compound  space group  case  method  remark  result
alpha-aluminum oxide  R-3c  Cl-Ga pair (ClO–GaAl), charge 0, spin 1/2, about C1 symmetry, nucleus: O with 3 Al at 1.81 to 1.91 Å, 2.47 Å from the atom with the most spin  PBEsol on HSE06 geometries  this charge is never the stable one  a_iso(¹⁷O) -17.1 MHz; anisotropic part b of the ¹⁷O hyperfine interaction (A∥ = a_iso + 2b) -3.14 MHz; site spin magnetisation (Voronoi-cell integration) 0.025 electrons
monoclinic zirconium dioxide  P21/c  F-Ge pair (FO–GeZr), charge 0, spin 1/2, on the O site with 3 Zr at a mean 2.09 Å, about C1 symmetry, nucleus: O with 3 Zr at 2.11 to 2.19 Å, 2.43 Å from the atom with the most spin  DD-PBE0 on HSE06 geometries  this charge is never the stable one  a_iso(¹⁷O) -32.1 MHz; anisotropic part b of the ¹⁷O hyperfine interaction (A∥ = a_iso + 2b) -7.69 MHz; nuclear quadrupole coupling constant of ¹⁷O -0.37 MHz; site spin magnetisation (Voronoi-cell integration) 0.057 electrons
o-hafnia  Pca21  In replacing Hf (InHf), charge -2, spin 1/2, about C1 symmetry, nucleus: O with 3 Hf at 2.08 to 2.17 Å, 2.53 Å from the atom with the most spin  r2SCAN on HSE06 geometries  this charge is never the stable one; the electron may be partly the host's own; in a test radical the isotropic part was over 25% off the all-electron value  a_iso(¹⁷O) -54.8 MHz; anisotropic part b of the ¹⁷O hyperfine interaction (A∥ = a_iso + 2b) -4.59 MHz
HZO  Pc  Al-Sc pair (AlHf–ScHf), polar orthorhombic phase, Hf and Zr in alternate (001) planes, charge -1, spin 1/2, about C1 symmetry, nucleus: O with 1 Al at 1.91 Å, 1 Zr at 2.33 Å and 1 Sc at 2.58 Å, with the most spin  DD-PBE0 on HSE06 geometries  this charge is never the stable one  a_iso(¹⁷O) -43.6 MHz; anisotropic part b of the ¹⁷O hyperfine interaction (A∥ = a_iso + 2b) -115 MHz; nuclear quadrupole coupling constant of ¹⁷O -12.3 MHz; site spin magnetisation (Voronoi-cell integration) 0.751 electrons
α-quartz silicon dioxide  -  Tc replacing Si (TcSi), charge +1, spin 1, about C2 symmetry, nucleus: O with 2 Si at 1.60 to 1.62 Å, 3.98 Å from the atom with the most spin, mean of 2 alike  r2SCAN on HSE06 geometries  in a test radical the isotropic part was over 25% off the all-electron value  a_iso(¹⁷O) -0.56 MHz; anisotropic part b of the ¹⁷O hyperfine interaction (A∥ = a_iso + 2b) -0.45 MHz
rutile germania  P42/mnm  oxygen divacancy (VO–VO), charge +1, spin 1/2, about C2h symmetry, nucleus: O with 3 Ge at 1.86 to 1.97 Å, 1.97 Å from the atom with the most spin, mean of 4 alike  DD-PBE0 on HSE06 geometries  -  a_iso(¹⁷O) -52.1 MHz; anisotropic part b of the ¹⁷O hyperfine interaction (A∥ = a_iso + 2b) -7.23 MHz; nuclear quadrupole coupling constant of ¹⁷O 7.33 MHz; site spin magnetisation (Voronoi-cell integration) 0.045 electrons
β-gallium(III) oxide  -  Sn-Zn pair (SnGa–ZnGa), charge +1, spin 1/2, on the Ga site with 4 O at a mean 1.84 Å and the Ga site with 6 O at a mean 2.00 Å, about Cs symmetry, nucleus: O with 2 Ga at 1.80 to 1.88 Å and 1 Zn at 1.87 Å, 2.99 Å from the atom with the most spin, mean of 2 alike  DD-PBE0 on HSE06 geometries  -  a_iso(¹⁷O) -2.30 MHz; anisotropic part b of the ¹⁷O hyperfine interaction (A∥ = a_iso + 2b) -3.44 MHz; nuclear quadrupole coupling constant of ¹⁷O 6.19 MHz; site spin magnetisation (Voronoi-cell integration) 0.017 electrons
cubic Y2O3  Ia-3  Zn on Y's site, charge +1, spin 1, on the Y site with 6 O at a mean 2.28 Å, about C2 symmetry, nucleus: O with 1 Zn at 2.17 Å and 3 Y at 2.32 to 2.38 Å, 2.94 Å from the atom with the most spin, mean of 2 alike  PBEsol on HSE06 geometries  a lower, rearranged state exists  a_iso(¹⁷O) -3.57 MHz; anisotropic part b of the ¹⁷O hyperfine interaction (A∥ = a_iso + 2b) 5.08 MHz; nuclear quadrupole coupling constant of ¹⁷O -3.30 MHz; site spin magnetisation (Voronoi-cell integration) 0.134 electrons